r2SCAN on HSE06 geometries run on rutile stannic oxide [P42/mnm, tetragonal], Rh on the Sn site, charge 0, spin 1/2, about D2h symmetry, nucleus: O with 1 Rh at 2.01 Å and 2 Sn at 2.06 to 2.07 Å, 2.01 Å from the atom with the most spin, mean of 4 alike (remark: in a test radical the isotropic part was over 25% off the all-electron value) finished: isotropic hyperfine parameter a for ¹⁷O = -3.78 MHz, ¹⁷O anisotropic hfi parameter (A∥ − a)/2 = -5.99 MHz